Simulation summary

F2OSr2 in P-3m1
functional: DFT (r2SCAN)
magnetization M: 0.00 Bohr magnetons per atom

P2S7Sn in C2
functional: r²SCAN+rVV10
magnetization M: 0.00 Bohr magnetons per atom

As2CsHTi2 in P4/mmm
functional: r²SCAN+rVV10
remark: the magnetic order is undecided
magnetization M: 0.14 Bohr magnetons per atom

TlHS in P21/m
functional: hybrid DFT (HSE06)
magnetization M: 0.00 Bohr magnetons per atom

Na2H(OH) in P21/m
functional: DFT (r2SCAN)
magnetization M: 0.00 Bohr magnetons per atom

GeS4 in I41/amd
functional: r²SCAN+rVV10
magnetization M: 0.00 Bohr magnetons per atom

BBeTi in Imma
functional: DFT (r2SCAN)
magnetization M: 0.00 Bohr magnetons per atom

anticotunnite cesium selenide
functional: DFT (r2SCAN)
magnetization M: 0.00 Bohr magnetons per atom

In2SnI4 in Pbam
functional: r²SCAN+rVV10
magnetization M: 0.00 Bohr magnetons per atom

KMnTe2 in I-4m2
functional: DFT (r2SCAN)
magnetization M: 1.00 Bohr magnetons per atom

Ba2F8LuNa in Cm
functional: DFT (r2SCAN)
magnetization M: 0.00 Bohr magnetons per atom

Pd2ThTl in Fm-3m
functional: DFT (r2SCAN)
magnetization M: 0.00 Bohr magnetons per atom

AgNbSe2 in P63/mmc
functional: DFT (r2SCAN)
magnetization M: 0.00 Bohr magnetons per atom

S4ScTa in P2
functional: r²SCAN+rVV10
magnetization M: 0.00 Bohr magnetons per atom

As4Nb5Se10Ta in I4mm
functional: hybrid DFT (HSE06)
magnetization M: 0.00 Bohr magnetons per atom

NaHgPb in P-6m2
functional: DFT (r2SCAN)
magnetization M: 0.00 Bohr magnetons per atom

LuCo3O6 in Pnma
functional: DFT (r2SCAN)
magnetization M: 0.00 Bohr magnetons per atom

Si15N19 in C2/m
functional: DFT (r2SCAN)
magnetization M: 0.00 Bohr magnetons per atom

B2O6PbSn in R-3
functional: DFT (r2SCAN)
magnetization M: 0.00 Bohr magnetons per atom

barium hexafluoroplumbate (BaPbF6) in P1
functional: r²SCAN+rVV10
magnetization M: 0.00 Bohr magnetons per atom

titanium monohydride (TiH) in P63/mmc
functional: DFT (r2SCAN)
remark: the magnetic order is undecided
magnetization M: 0.26 Bohr magnetons per atom

NaIn(OH)4 in P1
functional: DFT (r2SCAN)
magnetization M: 0.00 Bohr magnetons per atom

Br6InSb in C2
functional: optB86b-vdW
magnetization M: 0.00 Bohr magnetons per atom

B4HoTi in P6/mmm
functional: DFT (r2SCAN)
remark: 4f moments left out
magnetization M: 0.00 Bohr magnetons per atom